First-principles data

Within GW (G0W0 from r2SCAN), the Te_Ag defect in wurtzite-stannite Ag2HgSnSe4 (1-in-8 replacement) is found to have a theoretical widest gap near the Fermi level of 0.333 eV and a theoretical gap between filled and empty levels of 0.333 eV. Within r2SCAN meta-GGA, rhombohedral WTi2VC4 (No. 160) is found to have a density of states within about 0.2 eV of the Fermi level of 0.410 states/eV per atom. the β-OsP4(001) surface (18.7-Å-thick slab) was studied in optB88-vdW (remark: doubtful: it includes the strain energy of another functional's geometry), where its surface energy equals 1.86 J/m2. Within r2SCAN meta-GGA, the orthorhombic In2SnO5(001) surface (No. 63) (15.7-Å-thick slab) is found to have an ionization potential of 6.90 eV.